Q: What does HSE06 on r²SCAN geometries give for a Ga atom (bonded to 6 O; to 5 O without the defect; 3.75 Å from the defect) at an O vacancy holding one H (charge -1; as H on metal; the missing O was bonded to 3 Ga; nearest metals Ga at 1.7 Å, Ga at 1.9 Å, Ga at 2.2 Å, Ga at 2.7 Å and Ga at 3.2 Å) in glassy Ga2O3 (remark: such values missed their lab check; a learned potential made the glass; metals trap two of the electrons, and in HSE06 such forms are almost never as stable as charge +1)?
A: The quadrupole coupling C_Q of ⁷¹Ga is 23.0 MHz.

Q: What does HSE06 on r²SCAN geometries give for an O atom (bonded to 2 Ga and 2 Zn at 1.82 to 2.09 Å) in amorphous InGaZnO4 of low density (5.53 g/cm³) (defect-free, quenched sample 3) (remark: such values missed their lab check; a learned potential made the glass; the sign means little, as η is near 1)?
A: The quadrupole coupling C_Q of ¹⁷O is -2.81 MHz.

Q: What does HSE06 give for the P21/c monoclinic phase of HfO2 with Ba dopants at 3.12% of cation sites and charge-neutralizing O vacancies at 1.56% of sites (stress-free, one quasi-random Hf31BaO63 cell)?
A: The mean static permittivity (at fixed strain) is 17.4, the lowest principal static permittivity (at fixed strain) is 14.8, the middle principal static permittivity (at fixed strain) is 18.3 and the highest principal static permittivity (at fixed strain) is 19.0.

Q: What does ωB97M(2) with measured sublimation enthalpies and rev-vdW-DF2's formation energy of the solid give for the reaction 2 Ni(CH2CHCH2)2(g) + SiH3CH3(g) → Ni2Si(s) + 7/2 CH3CHCH2(g) + 1/2 CH2CCH2(g) + CH3(g) (remark: the same calculation in ωB97M-V missed its lab check)?
A: The reaction enthalpy at 298 K is 0.24 eV.